G₀W₀@r2SCAN + r2SCAN relaxation energies predicts that B at an interstitial site in β-Si₃N₄ (remark: a lower state may be missing; the guest may have taken a host atom's site; an unsure finite-size correction; the host's gap may be too narrow; not converged with the cell's size; not checked against measurements) has a transition level above valence band (-3/-4) of 5.62 eV. DD-RSH-CAM + a hydrogenic model with r2SCAN's band mass predicts that Er at the Pb position in rock salt PbSe (remark: spin-orbit coupling matters here, and is left out; this method missed its lab check; 4f levels left out) has a transition level above valence band (+1/0) of 0.54 eV and a transition level below conduction band (+1/0) of 0.00 eV.